Calculated properties

At the r²SCAN+rVV10 level, KPb2BiCl8 in P2/m shows a m_e* of 0.69 m_0.
According to r²SCAN+rVV10, C₂₀H₂₆N₄O₆S₂ in No. 2 has a m_e* of 1.30 m_0.
According to r²SCAN+rVV10, YTlCl₆ in No. 148 has a m_e* of 1.50 m_0.
At the r²SCAN+U level, LiGe₂MoO₆ in No. 15 shows a m_e* of 0.48 m_0.
According to r²SCAN+rVV10, Nd3CuGeSe7 in P63 has a m_e* of 0.65 m_0.
At the r²SCAN level, ScSnF7 in P21/c shows a m_e* of 1.30 m_0.
At the r²SCAN level, MnZnSr₂O₂S₂ in No. 156 shows a m_e* of 0.32 m_0.
According to r²SCAN, ZnHg₂Tl₃F₉ in No. 164 has a m_e* of 1.30 m_0.
At the r²SCAN level, BaCaGa4O8 in Imm2 shows a m_e* of 0.38 m_0.
According to r²SCAN+rVV10, GaCeBr in No. 164 has a m_e* of 0.72 m_0.
According to r²SCAN, HfTiON2 in I4mm has a m_e* of 0.42 m_0.
At the r²SCAN+rVV10 level, InSb₃Te₆ in No. 11 shows a m_e* of 0.18 m_0.
At the r²SCAN level, NpK₃O₄ in No. 13 shows a m_e* of 31.00 m_0.
According to r²SCAN+rVV10, YPSe₃S in No. 2 has a m_e* of 0.84 m_0.
According to r²SCAN+U, Ni₅GeO₁₀B₂ in No. 26 has a m_e* of 0.54 m_0.
According to r²SCAN+U, Co₂Tl₂KF₇ in No. 5 has a m_e* of 1.10 m_0.
At the r²SCAN+rVV10 level, BiSbTe3 in R3m shows a m_e* of 0.18 m_0.
According to r²SCAN+U, Ni₂ZnK₃F₉ in No. 164 has a m_e* of 4.20 m_0.
According to r²SCAN, SnCrCuS₄ in No. 74 has a m_e* of 0.61 m_0.
According to r²SCAN+rVV10, Rb4Zr6CCl18 in C2/m has a m_e* of 14.00 m_0.
According to r²SCAN, IrScLaO₆ in No. 163 has a m_e* of 6.10 m_0.
According to r²SCAN, Ba2Ti3Ru4O18 in P21/c has a m_e* of 1.80 m_0.
At the r²SCAN+rVV10 level, CaRb₂GeI₆ in No. 225 shows a m_e* of 0.37 m_0.
According to r²SCAN, Na₂(H₂SeO₃)(SeO₄)·H₂O in No. 36 has a m_e* of 2.30 m_0.